First-principles data

Calculations on InAuSe2 in #1 with r2SCAN yield a conduction-band effective mass of 0.47 mₑ.